DFT results

When benzene adsorbed on β-Si3N4(0001) with 6.0 NH2 and 6.0 NH per nm² (coverage 0.67 per nm², intact) is calculated with r2SCAN+rVV10, the smallest interatomic distance between non-bonded adsorbate H and surface N atoms is 2.75 Å.